Computed values

unpassivated Al(111) surface, reaction CCTBA → CO* + C11H10Co2O5* (dissociative adsorption), 1.10 nm² cell / rev-vdW-DF2//r²SCAN+rVV10 (remark: r2SCAN+rVV10 missed its lab check on barriers) / apparent activation energy (TS relative to the separated reactants): -0.13 eV / energy barrier of the reverse step: 0.32 eV
a-GeO₂, reaction Ge-O + HCl → Ge-Cl + H-O of one molecule with one Ge-O bond, at one 1.74 Å bond picked for a low product, with the attacked Ge bonded to 4 O, and the leaving O to 2 Ge at an angle of 136° to the bond / r²SCAN on r²SCAN+rVV10 geometries (remark: barely checked against measurements; a learned potential made the glass; probably about 0.2 eV too low, to judge by coupled cluster on molecules; the attacked bond doesn't fully break) / barrier height ΔE‡ relative to the infinitely separated molecule and glass: 0.45 eV / reaction barrier measured from the molecule's most stable state beside the bond: 0.70 eV
amorphous Y2Si2O7, reaction Si-O + NH3 → Si-NH2 + H-O of one molecule with one Si-O bond, at one 1.67 Å bond picked as typical, with the attacked Si bonded to 4 O, and the leaving O to 2 Si at an angle of 123° to the bond / rev-vdW-DF2 on r²SCAN+rVV10 geometries (remark: barely checked against measurements; a learned potential made the glass; other bonds change too; probably about 0.2 eV too low, to judge by coupled cluster on molecules; the search is unsure in glasses with a metal) / barrier height ΔE‡ relative to the infinitely separated molecule and glass: 2.61 eV
Si(100)-(2×1):Cl with one Cl on each dimer atom, etch step (*Ge)(*Si)(*SiCl)SiCl + Cl(g) → (*Si)(*SiCl)SiCl2 + *Ge• (Cl• breaking the Si-Ge back bond, from the Si side; Ge in place of one of the site's Si neighbours), 1.18 nm² cell / r²SCAN+rVV10 (remark: this method missed its lab check on barriers; its electronic state is in doubt; other bonds change too; semilocal DFT tends to lower or remove radicals' barriers; the etchant has already bound at the start; the path was followed in a higher electronic state; the saddle may be that of another motion; without the halogen atom's spin-orbit coupling) / energy of the transition state relative to the isolated reactants: -0.18 eV
amorphous Si₂N₂O surface with 1.7 NH₂/nm², 3.4 OH/nm² and 3.4 NH/nm², etch step (*NH)(*O)SiF2 + HCl(g) → (*NH)SiClF2 + *OH (HCl breaking the Si-O back bond; once the site has reacted with 1 HF), at the Si that starts bonded to F at 1.58, F at 1.60, O at 1.62 and N at 1.68 Å, whose 1.62 Å bond breaks, 1.18 nm² cell / rev-vdW-DF2//r²SCAN+rVV10 (remark: r2SCAN+rVV10 missed its lab check on barriers; a higher saddle may lie on the way; its edge-sharing tetrahedra may be unusually reactive; one patch of a glass that a learned potential made; one site of one small amorphous model; the saddle covers only a later part of the step; the surface is metastable, as it has a lower form) / E(TS) − E(separated reactants): 0.91 eV
hydroxylated β-Ga2O3(010), with 5.8 terminal OH and 5.8 bridging OH per nm², reaction O-GaEt2* + O3 → O-GaEt(CH2CH2-OOOH)* (oxidant's insertion; following O-H* + GaEt3 → O-GaEt2* + C2H6; the grafted Ga is bonded to one O and one OH of the surface), 1.37 nm² cell / rev-vdW-DF2//r²SCAN+rVV10 (remark: not checked against measurements; a higher saddle may lie on the way; a lower path may exist; one determinant describes ozone poorly) / apparent activation energy (TS relative to the separated reactants): -0.13 eV / energy barrier of the reverse step: 1.79 eV
a-Zn₂SiO₄, reaction Zn-O + H2 → Zn-H + H-O of one molecule with one Zn-O bond, lowest found in a search over such bonds / rev-vdW-DF2 on r²SCAN+rVV10 geometries (remark: barely checked against measurements; a learned potential made the glass; probably about 0.2 eV too low, to judge by coupled cluster on molecules; the search is unsure in glasses with a metal; reducing the cations instead may be far more favourable; the attacked bond doesn't fully break; a higher saddle may lie on the way) / barrier height ΔE‡ relative to the infinitely separated molecule and glass: 0.05 eV
a-Si₄O₅N₂, reaction Si-N + HBr → Si-Br + H-N of one molecule with one Si-N bond, at one 1.75 Å bond picked for a low transition state, with the attacked Si bonded to 2 O and 2 N, and the leaving N to 3 Si at angles of 115° and 129° to the bond / PBE0-D3(BJ) on r²SCAN+rVV10 geometries (remark: barely checked against measurements; a learned potential made the glass; probably about 0.2 eV too low, to judge by coupled cluster on molecules; the attacked bond doesn't fully break) / barrier height ΔE‡ relative to the infinitely separated molecule and glass: -0.05 eV / reaction barrier measured from the molecule's most stable state beside the bond: 0.40 eV
a-GeSe₂, reaction Se-Se + HCl → Se-Cl + H-Se of one molecule with one Se-Se bond, at one 2.35 Å bond picked as typical, with the attacked Se bonded to 1 Se and 1 Ge, and the leaving Se to 1 Se and 1 Ge at an angle of 96° to the bond / rev-vdW-DF2 on r²SCAN+rVV10 geometries (remark: barely checked against measurements; a learned potential made the glass; other bonds change too; probably about 0.2 eV too low, to judge by coupled cluster on molecules; the highest of 2 saddles; the attacked bond doesn't fully break) / barrier height ΔE‡ relative to the infinitely separated molecule and glass: 1.13 eV / reaction barrier measured from the molecule's most stable state beside the bond: 1.38 eV
amorphous Si₃N₄ functionalized with NH₂ (4.3/nm²) and NH (4.3/nm²), etch step (*N)2SiF2 + HF(g) + H2O(g) → (*N)SiF3 + *NH + H2O(g) (HF breaking the Si-N back bond, with H2O as the proton's relay; once the site has reacted with 1 HF), at the Si that starts bonded to F at 1.59, F at 1.60, N at 1.71 and N at 1.73 Å, whose 1.71 Å bond breaks, 1.16 nm² cell / RPBE//r²SCAN+rVV10 (remark: r2SCAN+rVV10 missed its lab check on barriers; its edge-sharing tetrahedra may be unusually reactive; one patch of a glass that a learned potential made; one site of one small amorphous model; the surface is metastable, as it has a lower form) / E(TS) − E(separated reactants): 0.93 eV / reverse activation energy relative to the adsorbed products: 1.51 eV
a-La₂Hf₂O₇, reaction La-O + NH3 → La-NH2 + H-O of one molecule with one La-O bond, at one 2.41 Å bond picked for a low transition state and for a low product, with the attacked La bonded to 6 O, and the leaving O to 1 Hf and 2 La at angles of 86° and 117° to the bond / r²SCAN on r²SCAN+rVV10 geometries (remark: barely checked against measurements; a learned potential made the glass; other bonds change too; probably about 0.2 eV too low, to judge by coupled cluster on molecules; the search is unsure in glasses with a metal; the energy may include a settling of the glass) / barrier height ΔE‡ relative to the infinitely separated molecule and glass: 0.37 eV
a-SrTiO₃, reaction Sr-O + NH3 → Sr-NH2 + H-O of one molecule with one Sr-O bond, lowest found in a search over such bonds / r²SCAN+rVV10 (remark: barely checked against measurements; a learned potential made the glass; probably about 0.2 eV too low, to judge by coupled cluster on molecules; the search is unsure in glasses with a metal; the attacked bond doesn't fully break) / barrier height ΔE‡ relative to the infinitely separated molecule and glass: 0.17 eV